| Formula | Case | Method | Remark | Result |
|---|---|---|---|---|
| unsupported 6-cation-layer Hf0.5Zr0.5O2 (100) slab cleaved from the antipolar Pbca phase | alternating Hf/Zr planes, 2 Cl substituting for each of 1 O per 27 Å² per side, indexed to a 10.0 × 5.2 × 5.1 Å cell | HSE06 on r2SCAN+rVV10 geometries | not checked against measurements | surface energy (mean of both faces, relative to the crystal and free HCl and H2O at 0 K) 1.04 J/m2; energy relative to the bulk monoclinic (P21/c) phase and free HCl and H2O at 0 K 342.8 meV per cation; energy of the crystal that it was cut from relative to the bulk monoclinic (P21/c) phase 55.4 meV per cation; magnitude of the difference between its faces' vacuum levels 0.00 eV |
| a free-standing (211) film of 5 cation layers cut from antipolar orthorhombic (Pbca) HfO2 | indexed on a 10.0 × 5.2 × 5.0 Å cell, with 4 × (O replaced by 2 F) on each face per 89 Å² cell | PBEsol on r2SCAN+rVV10 geometries | not checked against measurements | surface energy (mean of both faces, relative to the crystal and free HF and H2O at 0 K) -0.10 J/m2; energy relative to the bulk monoclinic (P21/c) phase and free HF and H2O at 0 K 12.8 meV per cation; energy of the crystal that it was cut from relative to the bulk monoclinic (P21/c) phase 42.3 meV per cation; energy change from the bare film (per O replaced by 2 F, taking up HF and giving off H2O, negative if favorable) -1.959 eV; magnitude of the difference between its faces' vacuum levels 0.00 eV |
| 4-cation-layer brookite TiO2(111) slab in vacuum | indexing cell 9.2 Å × 5.4 Å × 5.1 Å, H2O uptake of 7 per 74 Å² per side | PBEsol on r2SCAN+rVV10 geometries | the same calculation in r2SCAN+rVV10 missed its lab check | surface energy (mean of both faces, relative to the crystal and free H2O at 0 K) -0.54 J/m2; energy change from the bare film (per H2O taken up, negative if favorable) -0.943 eV |
| a free-standing (111) film of 5 cation layers cut from cubic (fluorite, Fm-3m) CeO2 | with 3 HF taken up on each face per 51 Å² cell | r2SCAN on r2SCAN+rVV10 geometries | not checked against measurements | surface energy (mean of both faces, relative to the crystal and free HF at 0 K) -0.34 J/m2; energy relative to the bulk cubic (fluorite, Fm-3m) phase and free HF at 0 K -109.7 meV per cation; energy change from the bare film (per HF taken up, negative if favorable) -1.260 eV |
| freestanding (010)-oriented film of θ-phase Al2O3 (C2/m, 10 cation layers thick) | indexing cell 11.8 Å × 2.9 Å × 5.6 Å, HF uptake of 3 per 64 Å² per side | LDA on r2SCAN+rVV10 geometries | not checked against measurements | surface energy (mean of both faces, relative to the crystal and free HF at 0 K) 0.13 J/m2; energy relative to the bulk α (corundum, R-3c) phase and free HF at 0 K 153.4 meV per cation; energy of the crystal that it was cut from relative to the bulk α (corundum, R-3c) phase 127.8 meV per cation; energy change from the bare film (per HF taken up, negative if favorable) -2.511 eV |
| free-standing ZrO2 slab (parent phase: polar orthorhombic Pca21, orientation: (001), cation layers: 6) | spontaneous polarization along c, (1×2) supercell, 1 O²⁻/53 Å² shifted from the − face to the + face | LDA on r2SCAN+rVV10 geometries | not checked against measurements; it may have no barrier to the lower form; only metastable | surface energy (mean of both faces) 2.04 J/m2; energy relative to the bulk monoclinic (P21/c) phase 606.2 meV per cation; vacuum level at the polarization's positive face minus that at its negative face -0.52 eV |